formula; case; functional; remark; result
fcc Rh Σ3(111)[1-10] symmetrical tilt grain boundary with Zn solute; solute concentration at the boundary of 1 atom/0.75 nm²; DFT (r2SCAN); this method missed its lab check; segregation energy at the most stable site, relative to a substitutional site in bulk Rh (negative = favorable segregation) -0.10 eV
Co at the Rh/TaN coincidence phase boundary, (111) plane of Rh against the N-terminated (0001) plane of WC-type TaN; 1.00 nm² of interface per solute atom, surface cell ratio 16:13, relative rotation 13.9°, residual TaN strain 1.5% / 1.5%; RPBE; "not checked against measurements; an idealized interface, with no sites tried inside the TaN"; segregation energy at the most stable site, relative to a substitutional site in bulk Rh (negative = favorable segregation) -0.30 eV
P at the coincidence interface of Rh(111) with O-terminated α-quartz SiO2(0001); one solute atom per 0.81 nm², matched at 13:4 surface cells, rotated by 13.9°, SiO2 strained by -1.5% and -1.5%; DFT (PBEsol); "not checked against measurements; an idealized interface, with no sites tried inside the SiO2; a lower, rearranged form isn't counted; may depend strongly on the coverage"; segregation energy at the most stable site, relative to a substitutional site in bulk Rh (negative = favorable segregation) -1.42 eV
Ti at the Rh(111)/TiN(001) coincidence interface; substituting on the most compressed Rh site, one solute atom per 1.00 nm², matched at 16:11 surface cells, rotated by 4.3°, TiN strained by 2.4% and -0.8%; DFT (r2SCAN); "not checked against measurements; an idealized interface, with no sites tried inside the TiN"; segregation energy relative to a substitutional site in bulk Rh (negative = favorable segregation) -0.06 eV